{"formula": "monoclinic hafnium dioxide", "sg": "P21/c", "case": "In_{Hf}–Cu_{i}, charge -1, spin 1/2, about C1 symmetry, nucleus: O with 4 Hf at 2.09 to 2.30 Å and 1 Cu at 2.27 Å, 2.27 Å from the atom with the most spin", "xc": "PBEsol on HSE06 geometries", "remark": "this charge is never the stable one", "¹⁷O isotropic hyperfine coupling constant [MHz]": -42.9, "axial component of the ¹⁷O hyperfine tensor, (A∥ − A_iso)/2 [MHz]": -9.75, "¹⁷O quadrupole coupling constant [MHz]": 1.15, "integrated spin magnetization in the atom's Voronoi volume [electrons]": 0.073}
{"formula": "amorphous In-Ga oxide (In:Ga = 1:5)", "case": "O atom (of a hydroxyl; neighbours Ga at 2.19 Å (which has 6 O), In at 2.25 Å (5 O), In at 2.31 Å (6 O); H at 0.971 Å; 0.97 Å from the defect) at interstitial H (charge +1; as a hydroxyl; nearest metals Ga at 2.5 Å, In at 2.6 Å, Ga at 2.6 Å, In at 2.6 Å and Ga at 2.7 Å), 1 eV broadening, energy scale calibrated to ZnO's measured peak", "xc": "r2SCAN with half a core hole", "remark": "not checked against measurements; a learned potential made the glass", "σ_peak (O K-edge absorption, 1st of 4 peaks) [Mb]": 1.19, "σ_abs at O K-edge peak 2 of 4 [Mb]": 1.22, "O K-edge XAS peak height (absolute cross section, 3rd of 4 peaks) [Mb]": 0.85, "σ_peak (O K-edge, peak 4 of 4) [Mb]": 0.43}
{"formula": "reaction Ru(EtCp)* → Ru(cyclo[C(CH2CH2)CHCHCHCH])* + H* on Al/Ru-terminated RuAl(110)", "xc": "rev-vdW-DF2", "remark": "this method missed its lab check", "ETS − EIS, with the adsorbed reactant as initial state [eV]": 0.64}
{"formula": "In2O3 (Ia-3) with Se on 3.12% of the In sites (9.5×10²⁰ cm⁻³)", "case": "periodic array of neutral dopants, site beside 6 O, at the undoped r2SCAN lattice, second-lowest competing form, moved to the site beside 6 O, site symmetry -3", "xc": "r2SCAN meta-GGA", "remark": "not checked against measurements", "ΔE relative to the preferred form with site symmetry 1 [eV]": 0.33, "average first-shell distance around selenium [angstrom]": 2.080, "displacement of the Se atom from its ideal lattice site [angstrom]": 0.00}